First-principles data

Within r2SCAN, an In atom (with a share of the trapped electrons; neighbours O at 2.10, 2.18 and 2.20 Å; nearest metal Zn at 2.66 Å; 2.08 Å from the defect) at an O vacancy (charge 0; the missing O was bonded to 2 Ga and 1 Zn; nearest metals In at 2.1 Å, Zn at 2.1 Å, Ga at 2.2 Å, Ga at 2.9 Å and In at 3.2 Å) in amorphous InGaZnO4 (remark: such values missed their lab check, which had only other elements; a learned potential made the glass) is found to have a quadrupole coupling C_Q of ¹¹⁵In of -277 MHz and a field-gradient asymmetry η of 0.54.